Within DFT-LDA, monoclinic Al3GaGeO8 in Cm, No. 8 (remark: doubtful: it includes the strain energy of another functional's geometry) is found to have an energy of mixing from Ga4GeO8 and Al4GeO8 in the C2/m structure of 5.537 meV/atom.